{"compound": "trigonal Te(10-11) surface", "system": "14.8 Å film", "method": "DFT-LDA", "surface energy [J/m2]": 0.42}
{"compound": "BaAg2S2(11-20) surface", "space_group": "P-3m1", "system": "6.5 Å film", "method": "GGA-PBEsol", "surface energy [J/m2]": 0.48}
{"compound": "ZrTiO4", "space_group": "P21212", "system": "(010) surface, 7.7 Å film", "method": "GGA-PBE", "surface energy [J/m2]": 1.12}
{"compound": "Sr2MgH6", "space_group": "P-3m1", "system": "(10-10) surface, 4.7 Å film", "method": "GGA-PBE", "remark": "doubtful: it includes the strain energy of another functional's geometry", "surface energy [J/m2]": 0.71}